Relaxed structures from a DFT study of atomic H adsorbed on Rh(211) precovered with 7.5 CH3 per nm²

They can include metastable forms and reference structures, such as a clean host or a free molecule. Learned potentials proposed many of the starting structures, and made any amorphous part.

A slab (C8H25Rh72), relaxed in rev-vdW-DF2 with the first 36 atoms held:
105
Lattice="10.4379 0 0 -2.0876 10.227 0 0 0 25" pbc="T T F"
Rh 9.394 0.852 6
Rh 7.307 2.557 6
Rh 5.219 4.261 6
Rh 3.131 5.966 6
Rh 1.044 7.67 6
Rh -1.044 9.375 6
Rh 3.479 0 6.778
Rh 1.392 1.704 6.778
Rh -0.696 3.409 6.778
Rh 7.654 5.114 6.778
Rh 5.567 6.818 6.778
Rh 3.479 8.523 6.778
Rh 5.915 0.852 7.556
Rh 3.827 2.557 7.556
Rh 1.74 4.261 7.556
Rh -0.348 5.966 7.556
Rh 8.002 7.67 7.556
Rh 5.915 9.375 7.556
Rh 0 0 8.334
Rh 8.35 1.704 8.334
Rh 6.263 3.409 8.334
Rh 4.175 5.114 8.334
Rh 2.088 6.818 8.334
Rh 0 8.523 8.334
Rh 2.436 0.852 9.112
Rh 0.348 2.557 9.112
Rh 8.698 4.261 9.112
Rh 6.611 5.966 9.112
Rh 4.523 7.67 9.112
Rh 2.436 9.375 9.112
Rh 6.959 0 9.89
Rh 4.871 1.704 9.89
Rh 2.783 3.409 9.89
Rh 0.696 5.114 9.89
Rh -1.392 6.818 9.89
Rh 6.959 8.523 9.89
Rh 5.223 4.253 10.65
Rh 3.13 5.96 10.64
Rh -1.04 9.365 10.649
Rh 9.39 0.843 10.651
Rh 7.302 2.559 10.651
Rh 1.04 7.671 10.651
Rh 1.391 1.678 11.423
Rh 9.719 3.395 11.427
Rh 7.639 5.085 11.449
Rh 5.567 6.791 11.422
Rh 3.455 8.511 11.423
Rh 1.373 10.2 11.447
Rh 5.913 0.865 12.186
Rh 3.822 2.548 12.203
Rh 1.741 4.264 12.174
Rh -0.354 5.977 12.183
Rh 7.996 7.664 12.206
Rh 5.909 9.368 12.177
Rh 8.314 1.708 13.025
Rh 6.248 3.394 13.033
Rh 4.184 5.111 12.989
Rh 2.078 6.81 12.999
Rh -0.007 8.5 13.032
Rh -2.06 10.2 13.009
Rh 0.367 2.552 13.698
Rh 4.504 7.628 13.67
Rh 2.428 0.83 13.842
Rh 8.714 4.245 13.837
Rh 6.575 5.942 13.834
Rh 2.448 9.333 13.825
H 9.664 1.171 14.142
Rh 2.806 3.418 14.429
Rh 0.727 5.072 14.441
Rh 6.956 8.506 14.431
Rh 4.876 10.154 14.442
Rh 4.852 1.656 14.478
Rh 9.023 6.775 14.479
H 0.902 0.033 15.848
C 1.853 0.583 15.84
C 8.633 3.585 15.829
H 4.867 5.402 15.818
C 5.914 5.738 15.813
C 2.435 8.575 15.785
H 7.68 3.049 15.923
H 3.202 7.797 15.946
H 1.44 8.135 15.926
H 9.463 2.898 16.061
C 1.856 4.626 16.168
C 6.014 9.739 16.166
H 1.716 1.561 16.327
H 2.686 3.858 16.339
H 6.557 4.982 16.277
H 6.863 8.988 16.327
H 2.635 0.012 16.354
H 5.999 6.689 16.36
H 8.521 0.479 16.486
C 5.188 2.059 16.47
H 8.669 4.452 16.501
H 2.281 5.585 16.502
C -1.082 7.161 16.475
H 2.605 9.405 16.485
H 5.261 3.144 16.631
H -0.924 8.235 16.64
H 6.115 1.57 16.803
H 1.046 4.283 16.834
H -0.203 6.597 16.821
H 5.221 9.389 16.848
H 4.323 1.642 17.009
H 8.454 6.813 17.005

A slab (C8H25Rh72), relaxed in rev-vdW-DF2 with the first 36 atoms held:
105
Lattice="10.4379 0 0 -2.0876 10.227 0 0 0 25" pbc="T T F"
Rh 9.394 0.852 6
Rh 7.307 2.557 6
Rh 5.219 4.261 6
Rh 3.131 5.966 6
Rh 1.044 7.67 6
Rh -1.044 9.375 6
Rh 3.479 0 6.778
Rh 1.392 1.704 6.778
Rh -0.696 3.409 6.778
Rh 7.654 5.114 6.778
Rh 5.567 6.818 6.778
Rh 3.479 8.523 6.778
Rh 5.915 0.852 7.556
Rh 3.827 2.557 7.556
Rh 1.74 4.261 7.556
Rh -0.348 5.966 7.556
Rh 8.002 7.67 7.556
Rh 5.915 9.375 7.556
Rh 0 0 8.334
Rh 8.35 1.704 8.334
Rh 6.263 3.409 8.334
Rh 4.175 5.114 8.334
Rh 2.088 6.818 8.334
Rh 0 8.523 8.334
Rh 2.436 0.852 9.112
Rh 0.348 2.557 9.112
Rh 8.698 4.261 9.112
Rh 6.611 5.966 9.112
Rh 4.523 7.67 9.112
Rh 2.436 9.375 9.112
Rh 6.959 0 9.89
Rh 4.871 1.704 9.89
Rh 2.783 3.409 9.89
Rh 0.696 5.114 9.89
Rh -1.392 6.818 9.89
Rh 6.959 8.523 9.89
Rh 9.389 0.845 10.643
Rh 7.301 2.557 10.648
Rh 5.222 4.252 10.65
Rh 3.125 5.957 10.647
Rh 1.038 7.67 10.652
Rh -1.04 9.366 10.65
Rh 1.391 1.678 11.423
Rh 9.718 3.397 11.424
Rh 7.637 5.089 11.449
Rh 5.562 6.792 11.424
Rh 3.455 8.512 11.427
Rh 1.375 10.203 11.448
Rh 5.902 0.857 12.185
Rh 3.823 2.536 12.22
Rh 1.74 4.261 12.179
Rh -0.354 5.979 12.183
Rh 7.993 7.663 12.205
Rh 5.916 9.375 12.174
Rh 8.346 1.707 12.995
Rh 6.256 3.4 13.015
Rh 4.182 5.102 12.991
Rh 2.078 6.819 13.009
Rh -0.012 8.506 13.036
Rh 8.349 10.225 12.989
Rh 0.334 2.529 13.675
Rh 4.504 7.63 13.673
Rh 2.391 0.829 13.822
Rh 8.71 4.23 13.827
Rh 6.576 5.947 13.832
Rh 2.453 9.353 13.816
Rh 2.784 3.416 14.428
Rh 0.716 5.066 14.439
Rh 6.961 8.52 14.428
Rh 4.931 10.182 14.445
Rh 4.861 1.714 14.533
Rh 9.023 6.772 14.477
H 6.54 1.565 14.942
H 0.76 0.021 15.77
C 1.704 0.584 15.783
C 8.631 3.545 15.812
H 5.109 4.963 15.799
C 5.918 5.706 15.804
C 2.397 8.601 15.775
H 1.415 8.128 15.896
H 9.323 2.701 15.971
H 7.601 3.207 15.981
H 3.186 7.851 15.959
C 1.85 4.642 16.165
H 5.545 6.654 16.224
C 6.037 9.718 16.182
H 2.482 0.021 16.317
H 1.544 1.559 16.27
H 2.686 3.886 16.337
H 6.824 8.894 16.329
H 6.77 5.346 16.395
H 8.601 0.413 16.544
H 8.888 4.368 16.491
H 2.272 5.607 16.484
C -1.07 7.165 16.47
H 2.521 9.443 16.469
C 4.839 2.003 16.598
H -0.888 8.238 16.624
H 5.197 3.016 16.832
H 1.045 4.301 16.838
H -0.202 6.587 16.819
H 5.216 9.396 16.846
H 3.814 1.856 16.964
H 8.461 6.844 17.006
H 5.511 1.267 17.062

A slab (C8H25Rh72), relaxed in rev-vdW-DF2 with the first 36 atoms held:
105
Lattice="10.4379 0 0 -2.0876 10.227 0 0 0 25" pbc="T T F"
Rh 9.394 0.852 6
Rh 7.307 2.557 6
Rh 5.219 4.261 6
Rh 3.131 5.966 6
Rh 1.044 7.67 6
Rh -1.044 9.375 6
Rh 3.479 0 6.778
Rh 1.392 1.704 6.778
Rh -0.696 3.409 6.778
Rh 7.654 5.114 6.778
Rh 5.567 6.818 6.778
Rh 3.479 8.523 6.778
Rh 5.915 0.852 7.556
Rh 3.827 2.557 7.556
Rh 1.74 4.261 7.556
Rh -0.348 5.966 7.556
Rh 8.002 7.67 7.556
Rh 5.915 9.375 7.556
Rh 0 0 8.334
Rh 8.35 1.704 8.334
Rh 6.263 3.409 8.334
Rh 4.175 5.114 8.334
Rh 2.088 6.818 8.334
Rh 0 8.523 8.334
Rh 2.436 0.852 9.112
Rh 0.348 2.557 9.112
Rh 8.698 4.261 9.112
Rh 6.611 5.966 9.112
Rh 4.523 7.67 9.112
Rh 2.436 9.375 9.112
Rh 6.959 0 9.89
Rh 4.871 1.704 9.89
Rh 2.783 3.409 9.89
Rh 0.696 5.114 9.89
Rh -1.392 6.818 9.89
Rh 6.959 8.523 9.89
Rh 9.397 0.846 10.647
Rh 7.302 2.548 10.643
Rh 3.136 5.958 10.649
Rh 1.04 7.661 10.644
Rh -1.045 9.376 10.649
Rh 5.216 4.264 10.651
Rh 9.743 3.384 11.425
Rh 7.632 5.1 11.423
Rh 5.551 6.792 11.447
Rh 3.477 8.497 11.422
Rh 1.369 10.216 11.427
Rh 1.376 1.68 11.454
Rh 5.917 0.851 12.175
Rh 3.82 2.568 12.188
Rh 1.735 4.25 12.207
Rh -0.348 5.966 12.175
Rh 7.998 7.68 12.185
Rh 5.908 9.365 12.203
Rh 8.35 1.711 12.989
Rh 6.253 3.405 13.001
Rh 4.163 5.093 13.035
Rh 2.102 6.814 12.991
Rh 0.003 8.507 12.999
Rh 8.315 10.179 13.021
Rh 8.685 4.23 13.675
Rh 2.429 9.339 13.677
Rh 6.626 5.926 13.822
Rh 4.494 7.646 13.832
Rh 2.492 0.803 13.882
Rh 0.301 2.575 13.893
Rh 6.979 0.007 14.429
H 0.722 0.873 14.36
Rh 4.916 1.663 14.439
Rh 0.717 5.135 14.429
Rh -1.363 6.769 14.44
Rh 2.781 3.383 14.485
Rh 6.927 8.46 14.481
C 6.598 5.192 15.79
H 2.89 6.949 15.834
C 3.879 7.429 15.822
C 2.542 0.059 15.855
H 9.163 1.854 15.9
C -0.349 2.446 15.891
H 5.614 4.726 15.923
H 7.384 4.438 15.967
H 1.307 9.605 16.022
H -0.48 9.736 16.018
C 6.06 1.236 16.161
C -0.215 6.362 16.162
H 6.901 0.477 16.327
H -0.54 3.44 16.323
H 0.631 5.611 16.331
H 4.62 6.794 16.323
H 3.821 8.405 16.329
H 2.616 0.914 16.542
H 0.435 1.937 16.468
H 6.485 2.2 16.477
C 3.114 3.77 16.481
H 6.736 6.033 16.485
H 0.203 7.331 16.477
C 7.301 8.886 16.459
H 3.28 4.845 16.638
H 7.515 9.956 16.587
H 5.264 0.895 16.844
H 3.989 3.202 16.83
H -1.01 6.016 16.845
H 8.155 8.29 16.815
H 2.21 3.435 17.013
H 6.389 8.602 17.007

A slab (C8H25Rh72), relaxed in rev-vdW-DF2 with the first 36 atoms held:
105
Lattice="10.4379 0 0 -2.0876 10.227 0 0 0 25" pbc="T T F"
Rh 9.394 0.852 6
Rh 7.307 2.557 6
Rh 5.219 4.261 6
Rh 3.131 5.966 6
Rh 1.044 7.67 6
Rh -1.044 9.375 6
Rh 3.479 0 6.778
Rh 1.392 1.704 6.778
Rh -0.696 3.409 6.778
Rh 7.654 5.114 6.778
Rh 5.567 6.818 6.778
Rh 3.479 8.523 6.778
Rh 5.915 0.852 7.556
Rh 3.827 2.557 7.556
Rh 1.74 4.261 7.556
Rh -0.348 5.966 7.556
Rh 8.002 7.67 7.556
Rh 5.915 9.375 7.556
Rh 0 0 8.334
Rh 8.35 1.704 8.334
Rh 6.263 3.409 8.334
Rh 4.175 5.114 8.334
Rh 2.088 6.818 8.334
Rh 0 8.523 8.334
Rh 2.436 0.852 9.112
Rh 0.348 2.557 9.112
Rh 8.698 4.261 9.112
Rh 6.611 5.966 9.112
Rh 4.523 7.67 9.112
Rh 2.436 9.375 9.112
Rh 6.959 0 9.89
Rh 4.871 1.704 9.89
Rh 2.783 3.409 9.89
Rh 0.696 5.114 9.89
Rh -1.392 6.818 9.89
Rh 6.959 8.523 9.89
Rh 9.398 0.843 10.649
Rh 3.135 5.957 10.649
Rh 1.042 7.665 10.64
Rh 7.302 2.548 10.651
Rh 5.215 4.263 10.65
Rh -1.048 9.376 10.651
Rh 1.373 1.678 11.447
Rh 9.741 3.383 11.423
Rh 7.631 5.1 11.427
Rh 5.551 6.789 11.448
Rh 3.48 8.496 11.421
Rh 1.367 10.216 11.423
Rh 5.909 0.847 12.178
Rh 3.825 2.57 12.187
Rh 1.734 4.253 12.203
Rh -0.347 5.969 12.174
Rh 7.995 7.682 12.183
Rh 5.908 9.368 12.206
Rh 8.377 1.678 13.009
Rh 6.226 3.414 13.027
Rh 4.16 5.099 13.031
Rh 2.095 6.816 12.988
Rh -0.01 8.515 12.999
Rh 8.342 10.206 13.031
Rh 8.715 4.259 13.698
Rh 2.415 9.333 13.669
Rh 2.447 0.81 13.825
Rh 0.34 2.537 13.841
Rh 6.624 5.952 13.838
Rh 4.487 7.648 13.832
H 7.575 2.876 14.143
Rh 4.875 1.63 14.442
Rh 0.72 5.124 14.43
Rh -1.362 6.775 14.442
Rh 4.868 10.21 14.431
Rh 2.766 3.36 14.479
Rh 6.936 8.483 14.478
C 2.416 0.054 15.785
H 9.258 1.73 15.847
C -0.241 2.301 15.839
C 6.515 5.311 15.835
H 2.936 6.773 15.795
C 3.802 7.449 15.802
H 5.524 4.854 15.946
H 1.086 9.495 15.945
H -0.672 9.851 15.923
H 7.295 4.566 16.053
C 6.008 1.194 16.167
C -0.231 6.333 16.167
H 3.505 8.417 16.234
H 6.842 0.427 16.333
H -0.405 3.28 16.315
H 0.603 5.568 16.337
H 0.551 1.755 16.365
H 4.623 7.018 16.387
H 2.593 0.881 16.486
H 6.437 2.154 16.496
C 3.116 3.727 16.476
H 6.628 6.174 16.504
H 0.194 7.293 16.498
C 7.265 8.888 16.472
H 3.262 4.802 16.649
H 7.471 9.956 16.621
H 5.205 0.852 16.842
H 4.005 3.174 16.813
H -1.039 5.988 16.834
H 8.117 8.29 16.831
H 2.221 3.365 17.008
H 6.347 8.591 17.003

A slab (C8H25Rh72), relaxed in rev-vdW-DF2 with the first 36 atoms held:
105
Lattice="10.4379 0 0 -2.0876 10.227 0 0 0 25" pbc="T T F"
Rh 9.394 0.852 6
Rh 7.307 2.557 6
Rh 5.219 4.261 6
Rh 3.131 5.966 6
Rh 1.044 7.67 6
Rh -1.044 9.375 6
Rh 3.479 0 6.778
Rh 1.392 1.704 6.778
Rh -0.696 3.409 6.778
Rh 7.654 5.114 6.778
Rh 5.567 6.818 6.778
Rh 3.479 8.523 6.778
Rh 5.915 0.852 7.556
Rh 3.827 2.557 7.556
Rh 1.74 4.261 7.556
Rh -0.348 5.966 7.556
Rh 8.002 7.67 7.556
Rh 5.915 9.375 7.556
Rh 0 0 8.334
Rh 8.35 1.704 8.334
Rh 6.263 3.409 8.334
Rh 4.175 5.114 8.334
Rh 2.088 6.818 8.334
Rh 0 8.523 8.334
Rh 2.436 0.852 9.112
Rh 0.348 2.557 9.112
Rh 8.698 4.261 9.112
Rh 6.611 5.966 9.112
Rh 4.523 7.67 9.112
Rh 2.436 9.375 9.112
Rh 6.959 0 9.89
Rh 4.871 1.704 9.89
Rh 2.783 3.409 9.89
Rh 0.696 5.114 9.89
Rh -1.392 6.818 9.89
Rh 6.959 8.523 9.89
Rh 7.302 2.55 10.645
Rh 5.208 4.254 10.649
Rh 1.045 7.667 10.65
Rh -1.047 9.366 10.642
Rh 9.383 0.85 10.656
Rh 3.12 5.962 10.654
Rh 1.374 1.697 11.403
Rh 9.72 3.391 11.44
Rh 7.64 5.093 11.418
Rh 5.547 6.815 11.409
Rh 3.455 8.5 11.442
Rh 1.39 10.201 11.42
Rh 5.92 0.852 12.187
Rh 3.829 2.565 12.186
Rh 1.744 4.271 12.208
Rh -0.347 5.966 12.184
Rh 8.002 7.677 12.178
Rh 5.904 9.361 12.204
Rh 6.256 3.411 13.004
Rh 4.165 5.113 12.985
Rh 2.067 6.803 13.027
Rh 0 8.523 13.008
Rh -2.067 10.219 13.024
Rh 8.299 1.695 13.055
Rh 2.44 0.826 13.662
Rh 0.345 2.597 13.728
Rh 6.582 5.945 13.672
Rh 8.657 4.271 13.83
Rh 4.503 7.628 13.815
Rh 2.405 9.362 13.837
H 9.64 1.157 14.167
Rh 4.836 1.712 14.442
Rh 8.978 6.835 14.444
Rh 6.941 8.509 14.428
Rh 2.71 3.345 14.543
Rh 0.646 5.146 14.472
Rh 4.818 10.18 14.478
C 8.263 3.856 15.837
C 4.485 6.904 15.782
H 7.605 2.982 15.855
H 3.524 6.385 15.896
H 0.782 9.201 15.941
C 1.878 9.262 15.862
H 0.554 2.274 16.043
C 4.601 3.13 15.975
H 5.585 3.622 15.977
H 3.885 4.011 16.012
H 5.307 6.197 15.984
C 1.635 2.476 16.163
C 8.273 7.84 16.171
H 7.773 4.717 16.317
H 2.342 8.352 16.261
C 7.355 0.413 16.436
H 2.13 1.531 16.433
H 9.201 3.624 16.359
C 0.813 5.812 16.42
H 7.289 8.389 16.361
H 2.24 10.139 16.423
H 8.404 0.733 16.532
H 0.669 6.896 16.505
H 4.552 7.752 16.476
H -1.37 8.523 16.504
H 6.69 1.217 16.785
H 1.824 5.55 16.768
H 8.194 6.959 16.831
H 4.424 2.542 16.89
H 1.752 3.219 16.965
H 0.057 5.274 17.012
H 5.085 9.727 17.023
